First-principles data

hydroxylated monoclinic HfO₂(-111) with terminal and bridging OH densities of 2.3 and 2.3 nm⁻² respectively, band of the bend of OH bonded to two Hf (the 2nd highest in wavenumber of 3 such; one mode per cell) at the reacting site after the step O-H* + MoO2Cl2 → O-MoO2Cl* + HCl, cell area 1.3 nm²
functional: rev-vdW-DF2
remark: such values missed their lab check in r2SCAN+rVV10; the product may have lower forms
harmonic frequency: 872 cm⁻¹

otherwise hydrogen-covered germanium (110) face, band of the Si-Si stretch of SiH3 bonded to Si (mixed with the Ge-Si stretch of SiH2 bonded to Ge and Si; one mode per cell) at the reacting site after the step Si2H6(g) → Si2H5* + H* (at two bonded surface atoms (bare Ge and bare Ge)), cell area 1.4 nm²
functional: rev-vdW-DF2
remark: the product may have lower forms
harmonic frequency: 432 cm⁻¹

bare silicon (001) surface with a 2×1 reconstruction, band of the symmetric stretch of H bonded to two Si (one mode per cell) at the reacting site after the step Si2H6(g) → Si2H5* + H* (at the two atoms of one dimer (bare Si and bare Si)), cell area 2.4 nm²
functional: PBEsol
remark: the product may have lower forms
harmonic frequency: 983 cm⁻¹

quartz (SiO₂) (P3₂21, No. 154), Zr-H pair (Zr_Si–Hᵢ), charge -1, C1 symmetry, local vibrational mode: the 2nd highest of 4
functional: RPBE at r²SCAN's lattice
harmonic vibrational frequency (72-site supercell, single k-point): 1472 cm⁻¹

β-Si₃N₄(0001) surface terminated with 6.0 NH₂ and 6.0 NH per nm², band of the scissor of NH2 bonded to two Si (one mode per cell) at the reacting site after the step N-MoF5* + N2H4 → N-MoF4(NHNH2)* + HF (earlier: MoF6 binds at N-H and loses F as HF; one surface proton had also moved), cell area 1.5 nm²
functional: r²SCAN+rVV10
remark: such values missed their lab check in r2SCAN+rVV10; the product may have lower forms
harmonic frequency: 1574 cm⁻¹
harmonic freq. (deuterated, H → D): 1148 cm⁻¹

hafnon (HfSiO₄), Al-P pair (Al_Si–P_Si), charge 0, Cs symmetry, local vibrational mode: the only one
functional: r2SCAN
remark: its lab check passed, but had no case like this; may lie within the host's longitudinal optical band
harmonic vibrational frequency: 1139 cm⁻¹

zinc-blende SiGe (F-43m), interstitial H next to interstitial O, an ordered alloy, charge -1, Cs symmetry, local vibrational mode: the highest of 8, mainly a stretch of Si-H
functional: r2SCAN
remark: rough, as the stretch pulls hard on its neighbours
harmonic vibrational frequency: 1513 cm⁻¹
harmonic vibrational frequency (64-site supercell, single k-point): 1507 cm⁻¹
harmonic wavenumber with deuterium substituted for the hydrogen atom of the defect: 1083 cm⁻¹

gaseous H2Se, name: hydrogen selenide
functional: ωB97X-D3(BJ)
ω_1 (harmonic, 3 modes in ascending order): 1084 cm⁻¹
ω_2 (harmonic, 3 modes in ascending order): 2496 cm⁻¹
ω_3 (harmonic, 3 modes in ascending order): 2507 cm⁻¹

monoclinic HfZrO₄ (Pc, No. 7), Sc-H pair (Sc_Hf–Hᵢ), polar orthorhombic phase, Hf and Zr in alternate (001) planes, charge -2, C1 symmetry, local vibrational mode: the highest of 3
functional: r2SCAN
harmonic vibrational frequency: 1545 cm⁻¹
harmonic wavenumber with deuterium substituted for the hydrogen atom of the defect: 1104 cm⁻¹

gaseous SiF2⁺, doublet, cation of: silicon difluoride
functional: ωB97X-D3(BJ)
ω_1 (harmonic, 3 modes in ascending order): 292 cm⁻¹
ω_2 (harmonic, 3 modes in ascending order): 938 cm⁻¹
ω_3 (harmonic, 3 modes in ascending order): 1125 cm⁻¹

NH₂/H-terminated AlN(10-10) (one NH₂ on each surface Al, one H on each surface N), band of the N-H stretch of hydrogen-bonded NH bonded to three Al (one mode per cell) at the reacting site after the step N-H* + HfCl4 → N-HfCl3* + HCl, cell area 0.9 nm²
functional: HSE06-D3(BJ)
remark: the product may have lower forms
harmonic frequency: 3201 cm⁻¹

hydroxylated α-Al2O3(0001), with 15.3 bridging OH per nm², band of the bend of OH bonded to two Al (the 3rd highest in wavenumber of 3 such; one mode per cell) at the reacting site before the step O-H* + SiMe2(NMe2)2 → O-SiMe2(NMe2)* + HNMe2, 1.4 nm² cell
functional: r²SCAN+rVV10
remark: such values missed their lab check in r2SCAN+rVV10; less sure, as it couples to atoms that were held
harmonic frequency: 764 cm⁻¹
harmonic freq. (deuterated, H → D): 607 cm⁻¹

diamond(111) with 1 ML of H (one on each surface C atom), band of the symmetric Si-C stretch of CH3 bonded to Si (one mode per cell) at the reacting site after the step C-H* + SiMe3(NMe2) → C-SiMe3* + HNMe2, cell area 0.9 nm²
functional: rev-vdW-DF2
remark: the product may have lower forms
harmonic frequency: 620 cm⁻¹

bixbyite In₂O₃ (Ia-3, No. 206), O self-interstitial, charge +2, C1 symmetry, local vibrational mode: the highest of 2
functional: r2SCAN
remark: its lab check passed, but had no case like this
harmonic vibrational frequency: 904 cm⁻¹
ω_harm (¹⁶O→¹⁸O at defect O): 875 cm⁻¹
harmonic wavenumber after ¹⁶O → ¹⁸O isotope substitution at an O site 1.44 Å from the defect O atom: 891 cm⁻¹

α-GaN, Cd-H pair (Cd_Ga–Hᵢ), charge 0, Cs symmetry, local vibrational mode: the 2nd highest of 4, a bend or wag of H across its bond to N
functional: PBEsol at r²SCAN's lattice
harmonic vibrational frequency: 987 cm⁻¹

4H-SiC (P6₃mc, No. 186), C-H pair (C_Si–Hᵢ), 4H polytype, charge -1, Cs symmetry, local vibrational mode: the 2nd highest of 3, a bend or wag of H across its bond to C
functional: r2SCAN
harmonic vibrational frequency: 1373 cm⁻¹
harmonic wavenumber with deuterium substituted for the hydrogen atom of the defect: 1020 cm⁻¹

zinc-blende GaAs, Be-H pair (Be_Ga–Hᵢ), charge 0, C3v symmetry, local vibrational mode: the 2nd highest of 4, 2-fold degenerate
functional: r2SCAN
harmonic vibrational frequency: 547 cm⁻¹
harmonic vibrational frequency (64-site supercell, single k-point): 559 cm⁻¹
harmonic wavenumber with deuterium substituted for the hydrogen atom of the defect: 544 cm⁻¹

gaseous RhF2⁻, triplet, anion of: rhodium difluoride
functional: ωB97X-D3(BJ)
ω_1 (harmonic, 4 modes in ascending order): 133 cm⁻¹
ω_2 (harmonic, 4 modes in ascending order): 135 cm⁻¹
ω_3 (harmonic, 4 modes in ascending order): 430 cm⁻¹
ω_4 (harmonic, 4 modes in ascending order): 543 cm⁻¹

gaseous PbBr3⁺, singlet, rearranged, cation of: lead tribromide
functional: ωB97X-D3(BJ)
ω_1 (harmonic, 6 modes in ascending order): 41 cm⁻¹
ω_2 (harmonic, 6 modes in ascending order): 49 cm⁻¹
ω_3 (harmonic, 6 modes in ascending order): 82 cm⁻¹
ω_4 (harmonic, 6 modes in ascending order): 104 cm⁻¹
ω_5 (harmonic, 6 modes in ascending order): 261 cm⁻¹
ω_6 (harmonic, 6 modes in ascending order): 346 cm⁻¹

gaseous IrOF2⁺, singlet, cation of: difluorooxoiridium
functional: ωB97X-D3(BJ)
ω_1 (harmonic, 6 modes in ascending order): 162 cm⁻¹
ω_2 (harmonic, 6 modes in ascending order): 187 cm⁻¹
ω_3 (harmonic, 6 modes in ascending order): 216 cm⁻¹
ω_4 (harmonic, 6 modes in ascending order): 743 cm⁻¹
ω_5 (harmonic, 6 modes in ascending order): 781 cm⁻¹
ω_6 (harmonic, 6 modes in ascending order): 1214 cm⁻¹

B4 ZnO, N at the O position, charge -1, C3v symmetry, local vibrational mode: the highest of 3, 2-fold degenerate
functional: r2SCAN
remark: its lab check passed, but had no case like this
harmonic vibrational frequency: 646 cm⁻¹
localised-mode wavenumber in the harmonic approximation for ¹⁵N rather than ¹⁴N on the defect's N site: 628 cm⁻¹

monoclinic InGaZnO₄ (P2/m, No. 10), Si at the Ga position, Ga and Zn ordered in rows, charge +1, Cs symmetry, local vibrational mode: the 3rd highest of 4, mainly a stretch of O-Si
functional: HSE06 at r²SCAN's lattice
remark: its lab check passed, but had no case like this
harmonic vibrational frequency: 816 cm⁻¹

gaseous MgBr(OH)⁺, doublet, cation of: bromo(hydroxo)magnesium
functional: ωB97X-D3(BJ)
ω_1 (harmonic, 6 modes in ascending order): 186 cm⁻¹
ω_2 (harmonic, 6 modes in ascending order): 232 cm⁻¹
ω_3 (harmonic, 6 modes in ascending order): 341 cm⁻¹
ω_4 (harmonic, 6 modes in ascending order): 481 cm⁻¹
ω_5 (harmonic, 6 modes in ascending order): 689 cm⁻¹
ω_6 (harmonic, 6 modes in ascending order): 3898 cm⁻¹

gaseous MoOS⁻, quartet, anion of: oxosulfidomolybdenum
functional: ωB97X-D3(BJ)
ω_1 (harmonic, 3 modes in ascending order): 180 cm⁻¹
ω_2 (harmonic, 3 modes in ascending order): 502 cm⁻¹
ω_3 (harmonic, 3 modes in ascending order): 950 cm⁻¹

gaseous IrCl3⁺, doublet, cation of: iridium trichloride
functional: ωB97X-D3(BJ)
remark: a ground state's spin is unsure
ω_1 (harmonic, 6 modes in ascending order): 51 cm⁻¹
ω_2 (harmonic, 6 modes in ascending order): 55 cm⁻¹
ω_3 (harmonic, 6 modes in ascending order): 121 cm⁻¹
ω_4 (harmonic, 6 modes in ascending order): 448 cm⁻¹
ω_5 (harmonic, 6 modes in ascending order): 482 cm⁻¹
ω_6 (harmonic, 6 modes in ascending order): 494 cm⁻¹

hydroxyl-covered monoclinic ZrO₂(-111) with 4.5 bridged OH groups per nm², band of the bend of OH bonded to two Zr (one mode per cell) at the reacting site before the step O-H* + SiMe3(NMe2) → O-SiMe3* + HNMe2, cell area 1.3 nm²
functional: rev-vdW-DF2
remark: such values missed their lab check in r2SCAN+rVV10
harmonic frequency: 753 cm⁻¹

argutite (GeO₂), Ga-H pair (Ga_Ge–Hᵢ), charge 0, C1 symmetry, local vibrational mode: the highest of 3, mainly a stretch of O-H
functional: RPBE at r²SCAN's lattice
harmonic vibrational frequency: 3239 cm⁻¹

gaseous ZrI3⁻, triplet, anion of: zirconium triiodide
functional: ωB97X-D3(BJ)
remark: a ground state's spin is unsure
ω_1 (harmonic, 6 modes in ascending order): 23 cm⁻¹
ω_2 (harmonic, 6 modes in ascending order): 37 cm⁻¹
ω_3 (harmonic, 6 modes in ascending order): 43 cm⁻¹
ω_4 (harmonic, 6 modes in ascending order): 136 cm⁻¹
ω_5 (harmonic, 6 modes in ascending order): 201 cm⁻¹
ω_6 (harmonic, 6 modes in ascending order): 237 cm⁻¹

rock-salt MgO, B-Na pair (B_Mg–Na_Mg), charge 0, Cs symmetry, local vibrational mode: the highest of 4
functional: r2SCAN
remark: its lab check passed, but had no case like this
harmonic vibrational frequency: 1188 cm⁻¹
ω_harm (defect B: ¹¹B → ¹⁰B): 1232 cm⁻¹